First-principles data

crystal	system	method	remark	result
SiBr2Cl2 adspecies on the Si termination of tetragonal WSi2(112)	-	optB88-vdW//rev-vdW-DF2	the same calculation in rev-vdW-DF2 missed its lab check	adsorption energy ΔE_ads (exothermic negative) -0.60 eV; formation energy (gas-phase reference states: HCl, SiH4, HBr, H2) -3.76 eV
clean ruthenium (0001) surface	reaction Ru(tmm)(CO)3 → Ru(tmm)(CO)3* (between the inhibitors; Ru(tmm)(CO)3 = tricarbonyl(trimethylenemethane)ruthenium) at a full inhibitor layer of trimethylamine (bound by NMe3 → C3H8N* + ½ H2; 3.2 per nm²), less one molecule per cell,, 1.57 nm² surface unit cell	r2SCAN+rVV10	not checked against measurements; other bonds change too	energy change of reaction from isolated reactants to adsorbed products -3.43 eV